* InGaZnO4 quenched into the amorphous state at 270 K ps⁻¹, O atom (neighbours Ga at 1.86 Å (which has 4 O), Zn at 2.06 Å (5 O), In at 2.22 Å (6 O)), undefected host, quenched structure no. 7, broadening width 1 eV, energies corrected to reproduce the experimental peak in ZnO: LAK with a full core hole on r2SCAN geometries (remark: such values missed their lab check; a learned potential made the glass) E_onset (O K-edge, σ = 0.25 Mb) 531.74 eV, center of mass of the O K-edge XAS spectrum between 528 and 548 eV 538.13 eV, O K-edge XAS peak position (1st of 4 peaks) 534.2 eV, O K-edge absorption peak energy (2nd of 4 peaks) 538.1 eV, E_peak (O K-edge absorption, peak 3 of 4) 541.0 eV, X-ray absorption peak energy Ep (O K edge, 4th of 4 peaks) 544.3 eV